Computed values

PET-MAD-S 1.6 (machine-learned potential) predicts that Ag3CsSe2 in P-3m1 (remark: doubtful: it relaxed to a cell whose proportions differ from the given one's by over 8%; without LO-TO splitting) has a top optical phonon of 247 cm-1. DFT (r2SCAN) predicts that SnGePb4 in P3m1 (remark: without LO-TO splitting) has a top optical phonon of 220 cm-1.